Calculated properties

Crystal  Symmetry  Functional  Result
orthorhombic LiAlS₂  #33  DFT (r2SCAN)  electronic part of the relative permittivity (εel) 3.99; minimum optical phonon frequency at q = 0 97 1/cm; max. Gamma-point phonon frequency (incl. LO/TO splitting) 528 1/cm; average frequency of the IR-active modes 379 1/cm
orthorhombic ZrCl₄  #74  DFT (r2SCAN)  electronic part of the relative permittivity (εel) 3.31
tetragonal NaReO₄  #121  DFT (r2SCAN)  electronic part of the relative permittivity (εel) 2.80; minimum optical vibrational frequency 133 1/cm; max. Gamma-point phonon frequency (incl. LO/TO splitting) 985 1/cm; in-phase vibration frequency of Na and its periodic replicas 149 1/cm
anti-Ruddlesden-Popper Ca₄Sb₂O  -  DFT (r2SCAN)  electronic part of the relative permittivity (εel) 7.71
KNaP2O6  P1  DFT (r2SCAN)  electronic part of the relative permittivity (εel) 2.25
trigonal Na₃Sc(BO₃)₂  #164  DFT (r2SCAN)  electronic part of the relative permittivity (εel) 2.74; minimum optical vibrational frequency -136 1/cm; max. Gamma-point phonon frequency (incl. LO/TO splitting) 1413 1/cm
monoclinic Bi₂MgTiO₆  #14  DFT (r2SCAN)  electronic part of the relative permittivity (εel) 6.53; minimum optical vibrational frequency -45 1/cm; max. Gamma-point phonon frequency (incl. LO/TO splitting) 663 1/cm
orthorhombic SrIF  #62  DFT (r2SCAN)  electronic part of the relative permittivity (εel) 3.21; minimum optical vibrational frequency 39 1/cm; frequency of the highest phonon mode 343 1/cm
BaSn2Te2S  Imm2  DFT (r2SCAN)  electronic part of the relative permittivity (εel) 17.43; minimum optical phonon frequency at q = 0 -80 1/cm; max. Gamma-point phonon frequency (incl. LO/TO splitting) 173 1/cm
KAgBr2  P4/mmm  DFT (r2SCAN)  electronic part of the relative permittivity (εel) 3.69; minimum optical vibrational frequency -40 1/cm; max. Gamma-point phonon frequency (incl. LO/TO splitting) 204 1/cm
tetragonal Ga₄GeSiS₂  #82  DFT (r2SCAN)  electronic part of the relative permittivity (εel) 10.64; minimum optical phonon frequency at q = 0 82 1/cm; max. Gamma-point phonon frequency (incl. LO/TO splitting) 402 1/cm
BaMg2F6  P4/mmm  DFT (r2SCAN)  electronic part of the relative permittivity (εel) 2.07
sulvanite Cu₃NbSe₄  #215  DFT (r2SCAN)  electronic part of the relative permittivity (εel) 6.95; minimum optical phonon frequency at q = 0 77 1/cm; max. Gamma-point phonon frequency (incl. LO/TO splitting) 320 1/cm; Pekar factor 1/ε∞ − 1/ε_0 0.0054
rhombohedral KIO₃  #146  DFT (r2SCAN)  electronic part of the relative permittivity (εel) 3.27; minimum optical phonon frequency at q = 0 -15 1/cm; max. Gamma-point phonon frequency (incl. LO/TO splitting) 814 1/cm
monoclinic Li₂TiO₃  #12  hybrid DFT (HSE06)  electronic part of the relative permittivity (εel) 4.06; minimum optical phonon frequency at q = 0 75 1/cm; max. Gamma-point phonon frequency (incl. LO/TO splitting) 793 1/cm
cubic Ho₂Ge₂O₇  #227  DFT (r2SCAN)  electronic part of the relative permittivity (εel) 4.07; minimum optical phonon frequency at q = 0 58 1/cm; max. Gamma-point phonon frequency (incl. LO/TO splitting) 764 1/cm; average frequency of the IR-active modes 193 1/cm
triclinic Al(SCN)S  #2  DFT (r2SCAN)  electronic part of the relative permittivity (εel) 4.27
InAlO3  R3m  DFT (r2SCAN)  electronic part of the relative permittivity (εel) 3.67; minimum optical vibrational frequency 188 1/cm; max. Gamma-point phonon frequency (incl. LO/TO splitting) 769 1/cm; total bandwidth of hyperbolic dispersion 255 1/cm
tetragonal Rb₅Lu₃F₁₄  #128  DFT (r2SCAN)  electronic part of the relative permittivity (εel) 2.03; minimum optical phonon frequency at q = 0 17 1/cm; max. Gamma-point phonon frequency (incl. LO/TO splitting) 547 1/cm
NaMg2Se2Cl  Cmc21  DFT (r2SCAN)  electronic part of the relative permittivity (εel) 3.42; minimum optical phonon frequency at q = 0 17 1/cm; max. Gamma-point phonon frequency (incl. LO/TO splitting) 343 1/cm
orthorhombic LuOI  #59  DFT (r2SCAN)  electronic part of the relative permittivity (εel) 3.93
cubic Cs₂TlInF₆  #225  hybrid DFT (HSE06)  electronic part of the relative permittivity (εel) 2.39; minimum optical phonon frequency at q = 0 -53 1/cm; max. Gamma-point phonon frequency (incl. LO/TO splitting) 491 1/cm
monoclinic Na₂W₄O₁₃  #5  DFT (r2SCAN)  electronic part of the relative permittivity (εel) 4.04; minimum optical phonon frequency at q = 0 65 1/cm; max. Gamma-point phonon frequency (incl. LO/TO splitting) 982 1/cm; average frequency of the IR-active modes 199 1/cm
CsBiMo2O8  P-3m1  DFT (r2SCAN)  electronic part of the relative permittivity (εel) 3.24; minimum optical phonon frequency at q = 0 -12 1/cm; max. Gamma-point phonon frequency (incl. LO/TO splitting) 967 1/cm
GeAs2  Pnma  DFT (r2SCAN)  electronic part of the relative permittivity (εel) 15.60; minimum optical phonon frequency at q = 0 45 1/cm; max. Gamma-point phonon frequency (incl. LO/TO splitting) 281 1/cm
tetragonal RbScTe₄  #125  DFT (r2SCAN)  electronic part of the relative permittivity (εel) 11.00
monoclinic Ca₂MgGaN₃  #8  DFT (r2SCAN)  electronic part of the relative permittivity (εel) 5.66; minimum optical phonon frequency at q = 0 161 1/cm; max. Gamma-point phonon frequency (incl. LO/TO splitting) 727 1/cm; average frequency of the IR-active modes 287 1/cm
tetragonal Cu₂AuNbSe₄  #111  DFT (r2SCAN)  electronic part of the relative permittivity (εel) 7.26; minimum optical phonon frequency at q = 0 43 1/cm; max. Gamma-point phonon frequency (incl. LO/TO splitting) 305 1/cm; Pekar factor 1/ε∞ − 1/ε_0 0.0071
SrZrN2  R-3m  DFT (r2SCAN)  electronic part of the relative permittivity (εel) 9.11
monoclinic Li₂HfO₃  #15  DFT (r2SCAN)  electronic part of the relative permittivity (εel) 3.72; minimum optical vibrational frequency 85 1/cm; max. Gamma-point phonon frequency (incl. LO/TO splitting) 813 1/cm; refractive index for light polarised along the slowest principal axis 1.99; largest principal value of Z*(Hf) 5.81 e
Li3AuS2  Ibam  DFT (r2SCAN)  electronic part of the relative permittivity (εel) 5.12
rhombohedral Sr₂BiScO₆  #148  DFT (r2SCAN)  electronic part of the relative permittivity (εel) 4.39; minimum optical phonon frequency at q = 0 -33 1/cm; max. Gamma-point phonon frequency (incl. LO/TO splitting) 714 1/cm